* K3LiSiO4 in P21/c, (100) surface: r2SCAN surface energy per unit area 0.46 J/m^2
* As₉F(0001) slab in R3: r²SCAN+rVV10 surface energy per unit area 0.05 J/m^2
* RuSb in Pnma, (101) surface: r2SCAN surface energy per unit area 1.34 J/m^2
* Cs₃AgI₂(112̄0) slab in P3̄m1: r2SCAN surface energy per unit area 0.14 J/m^2
* Ti₂W₈Mn₅(111) slab in P4₂/mnm: r2SCAN surface energy per unit area 3.04 J/m^2
* ZrTiVMn3 in P-3m1, (11-21) surface: r2SCAN surface energy per unit area 2.12 J/m^2
* V₄MnFe₃(110) slab in P4/mmm: r2SCAN surface energy per unit area 2.56 J/m^2
* BiHg₃Se₄I(112̄0) slab in P6₃mc: r2SCAN surface energy per unit area 0.30 J/m^2
* CrTa₁₇N₉(1̄11) slab in P1: r2SCAN surface energy per unit area 3.03 J/m^2
* TlAlTe₂(110) slab in I4̄2d: r2SCAN surface energy per unit area 0.28 J/m^2
* LiAsN₂(114) slab in I4̄2d: r2SCAN (remark: may be polar) surface energy per unit area 1.49 J/m^2
* Na2YbMgS3 in Pnma, (101) surface: r2SCAN (remark: may be polar) surface energy per unit area 0.69 J/m^2
* CaMgTe₂(101̄4) slab in R3̄m: r²SCAN+rVV10 surface energy per unit area 0.42 J/m^2
* TaNb4Ni4P4 in I4/m, (521) surface, no spin: r2SCAN surface energy per unit area 2.27 J/m^2
* AsTeBr(111) slab in F4̄3m: r²SCAN+rVV10 surface energy per unit area 0.27 J/m^2
* CsZr₃F₁₃(101̄1) slab in P3̄m1: r2SCAN surface energy per unit area 0.26 J/m^2
* Al₅B₃C₆(010) slab in Cm: r2SCAN surface energy per unit area 1.63 J/m^2
* TaPtCu(100) slab in Pnma: r2SCAN surface energy per unit area 1.89 J/m^2
* Ti6VO12 in P1, (02-1) surface: r2SCAN surface energy per unit area 0.95 J/m^2
* Na₂RuTaO₆(011) slab in P2₁/c: r2SCAN surface energy per unit area 1.06 J/m^2
* Ti₂Mn₃Al(101̄1) slab in P6₃/mmc: r2SCAN surface energy per unit area 2.12 J/m^2
* Cs4Mg3F10 in Cmce, (021) surface: r2SCAN surface energy per unit area 0.43 J/m^2
* K₁₄(Se₃)(PO₄)₄(101̄) slab in P1: r2SCAN (remark: may be polar) surface energy per unit area 0.33 J/m^2
* ordered GeTe₀.₂₅Se₀.₇₅(101̄1) slab in R3m: r²SCAN+rVV10 (remark: may be polar) surface energy per unit area 0.35 J/m^2
* orthorhombic ZnSiN2 in Pna21, (010) surface: r2SCAN surface energy per unit area 2.24 J/m^2
* V₂(CN₂)N₂(010) slab in Cmc2₁: r2SCAN surface energy per unit area 0.57 J/m^2
* Nb₃V₂Mn₇(011̄2) slab in R3m: r2SCAN surface energy per unit area 2.33 J/m^2
* MnAl₂(010) slab in Immm: r2SCAN surface energy per unit area 1.38 J/m^2
* CsK₄BaMg₈Ga₈(NO)F₄₈·2H₂O(100) slab in P1: r2SCAN surface energy per unit area 0.64 J/m^2
* Ag₂BiIO₆(21̄1̄3) slab in R3̄: r²SCAN+rVV10 surface energy per unit area 0.97 J/m^2
* Ca₂VMoN₄(101̄1) slab in P6₃/mmc: r2SCAN surface energy per unit area 1.61 J/m^2
* NbFeBe₄(111) slab in F4̄3m: r2SCAN surface energy per unit area 2.44 J/m^2